Calculated properties

With r2SCAN meta-GGA, we obtain for a cobalt dopant on a gallium site (Co_Ga) in beta-Ga2O3 (octahedral Ga site, neutral charge state) a distance from Co to O (the nearest O) of 1.92 Å, a stretching force constant between Co and O (the nearest O) of 7.1 eV/Å², a distance from Co to O (the 2nd to 4th nearest O) of 1.93 Å, a stretching force constant between Co and O (the 2nd to 4th nearest O) of 6.3 eV/Å², a distance from Co to O (the 5th to 6th nearest O) of 1.98 Å and a stretching force constant between Co and O (the 5th to 6th nearest O) of 3.9 eV/Å². Calculations on a hafnium dopant on an aluminum site (Hf_Al) in ScAl7N8 (space group Cm) (ordered alloy, Wyckoff position 2a, coordinated by 4 N at an average distance of 1.91 Å) with HSE06 hybrid DFT (remark: a lower state may be missing; a further charge may be stable; this method missed its lab check) yield a highest stable charge of 1 e and a lowest stable charge of -1 e. Calculations on In_Al substitutional defect at the 180° DW on (10-10) in wz-AlN (zigzag inversion domain boundary (IDB*), charge state q = 0, one defect per 93 Å² of wall) with LDA on r²SCAN+rVV10 geometries (remark: not checked against measurements) yield a binding energy to the wall (positive if they attract) of 0.002 eV and a size of its energy difference between the two domains of 0.000 eV. With HSE06 on r²SCAN geometries, we obtain for an In atom (neighbours O at 2.08, 2.08, 2.09, 2.16 and 2.27 Å; nearest metal Zn at 2.96 Å; 4.05 Å from the defect) at interstitial H (charge 0; as H on metal; nearest metals Zn at 1.8 Å, Ga at 2.5 Å, Ga at 2.9 Å, Ga at 3.0 Å and Ga at 3.1 Å) in amorphous InGaZnO_x (In/Ga/Zn molar ratio 1/2/1) (remark: a learned potential made the glass; this form is never the stable one in HSE06) a net s spin on the atom (in its PAW sphere) of -0.001 electrons, a net p spin on the atom (in its PAW sphere) of 0.000 electrons and a net d spin on the atom (in its PAW sphere) of 0.000 electrons. With B2GP-PLYP-D3(BJ)//ωB97X-D3(BJ), we obtain for the reaction SnH3Cl(g) + e⁻ → SnH2Cl⁻(g) + H(g) (remark: not checked against measurements) a thermochemical threshold energy at 0 K of 0.54 eV. Calculations on an ordered monolayer of C6H6O (R-OH → RO* + H*, R = phenyl, H* on a surface anion) on uncoated Cu2O(111) substrate (Γ = 3.23 molecules nm⁻², 1/cell) with rev-vdW-DF2 (remark: this kind of calculation missed its lab check; such tilts were far too large; a non-stoichiometric surface may be more stable; includes a rearrangement of the surface) yield a tilt of the tails from the surface normal of 56 degrees. Calculations on the decomposition of adsorbed Al(Me-amd)(C2H5)2 to surface-bound Al(Me-amd)(C2H5) and C2H5 fragments over Al/Ir-terminated IrAl(110) (Me-amd: N,N'-dimethylacetamidinate) with optB88-vdW//rev-vdW-DF2 (remark: the same calculation in rev-vdW-DF2 missed its lab check; the top lies below the separated reactants or products) yield an activation barrier from the adsorbed reactant of -0.02 eV and an energy of the transition state relative to the gas-phase reactant of -2.18 eV. Calculations on the reaction Si-F + HBr → Si-Br + HF of one molecule with one Si-F bond in fluorosilicate glass (SiOF) with 7 atomic percent fluorine (model composition Si36F8O68) (one typical 1.58 Å bond, first coordination shell of the target Si: 1 × F at 1.58 Å and 3 × O at 1.60, 1.62, 1.62 Å, leaving F 1-fold coordinated by Si) with rev-vdW-DF2 on r²SCAN+rVV10 geometries (remark: barely checked against measurements; the glass is a bond-switching model; probably about 0.2 eV too low, to judge by coupled cluster on molecules) yield a transition-state energy (relative to the free gas and the empty glass) of 1.55 eV and an activation barrier (from the molecule's lowest state beside the bond) of 1.92 eV. Calculations on SiHMe3 adsorbed on α-quartz SiO2(0001) with 9.7 geminal silanols per nm² (0.70 intact molecules per nm²) with r²SCAN+rVV10 (remark: this method missed its lab check) yield an adsorption energy (negative if bound) of -0.40 eV. With r²SCAN+rVV10 on rescaled rev-vdW-DF2 geometries, we obtain for one F-for-Al substitution 4.7 Å deep in θ-CuAl2(001) with Al termination (optimized geometry has F off its nominal site) (remark: the same calculation in rev-vdW-DF2 missed its lab check on pure metals) a substitution energy (F taken from gaseous HF minus ½ H2, Al returned to solid Al) of 0.23 eV. Calculations on a hydroxyl's O at interstitial H (charge -1; with two electrons trapped on metals) in a-InGaO (In:Ga = 3:1) with r²SCAN ΔSCF (remark: a learned potential made the glass; without the cell's charged background, about 0.2 eV higher per unit of positive charge; most sites may ionize in a larger cell; some sites aren't minima in HSE06; some sites include a lasting rearrangement of the glass; most sites are probably less stable than at charge +1) yield a core-level O 1s binding-energy shift (relative to its element's mean in the defect-free film, mean over 15 sites) of 1.05 eV, a core-level O 1s binding-energy shift (relative to its element's mean in the defect-free film, lowest of 15 sites) of 0.38 eV, a core-level O 1s binding-energy shift (relative to its element's mean in the defect-free film, highest of 15 sites) of 2.00 eV, a core-level O 1s binding-energy shift (relative to its element's mean in the defect-free film, mean over the 6 sites where it's bonded to 2 In) of 0.82 eV and a core-level O 1s binding-energy shift (relative to its element's mean in the defect-free film, mean over the 5 sites where it's bonded to 3 In) of 1.07 eV. With PBE0-D3(BJ)//ωB97X-D3(BJ), we obtain for SnF2I⁺ formation from gas-phase SnF3I (e⁻ + SnF3I → SnF2I⁺ + F + 2e⁻) (remark: not checked against measurements) a thermochemical threshold energy at 0 K of 13.33 eV. Calculations on O on C's site next to a vacancy of Si in 3C-SiC (space group F-43m) (3C polytype, charge 0, spin 1, about C3v symmetry, nucleus: O with 3 Si at 1.83 Å, part of the defect, 3.46 Å from the atom with the most spin) with r²SCAN on HSE06 geometries yield a quadrupole coupling eQVzz/h of ¹⁷O of 7.00 MHz and a net spin on the atom (in its Voronoi cell) of 0.001 electrons. With r2SCAN meta-GGA, we obtain for Ir (space group Fm-3m) (in compression along [100], other stresses relaxed) (remark: past the first instability in r2SCAN) a distance between the Ir-Ir neighbours that the load stretches most (at 10% compressive strain) of 2.822 Å, a distance between the Ir-Ir neighbours that the load stretches most (at 12% compressive strain) of 2.852 Å, a distance between the Ir-Ir neighbours that the load stretches most (at 14% compressive strain) of 2.890 Å, a distance between the Ir-Ir neighbours that the load stretches most (at 15% compressive strain) of 2.911 Å and a distance between the Ir-Ir neighbours that the load stretches most (at 16% compressive strain) of 2.937 Å. With r²SCAN+rVV10, we obtain for a surface Ru atom (bonded to H and 9 Ru, and to S of the adsorbate; 0.1 Å above the adsorbate-free surface's top heavy atom) beside the adsorbed product of the step EtSH → SEt* + H* (EtSH dissociates at a bond to H) on clean Ru(0001) surface (adsorbed at a surface density of 0.99 × 10¹⁴ per cm²) (remark: the product may have lower forms) a bond length Ru-H of 1.82 Å, a shortest bond length Ru-Ru of 2.63 Å, a longest bond length Ru-Ru of 2.79 Å and a bond length Ru-S (to the adsorbate) of 2.29 Å. Calculations on an O atom (bonded to 1 Ga and 2 Zn; to 2 Ga and 2 Zn without the defect; 3.99 Å from the defect) at interstitial H (charge -1; as a hydroxyl; nearest metals Ga at 2.5 Å, Ga at 2.5 Å, Zn at 2.9 Å, Ga at 3.0 Å and Ga at 3.2 Å) in amorphous Ga-Zn oxide (Ga:Zn = 2:1) with r2SCAN meta-GGA (remark: such values missed their lab check; a learned potential made the glass; metals trap two of the electrons, and in HSE06 such forms are almost never as stable as charge +1; includes a lasting rearrangement of the glass) yield a quadrupole coupling C_Q of ¹⁷O of 2.06 MHz and a field-gradient asymmetry η of 0.58.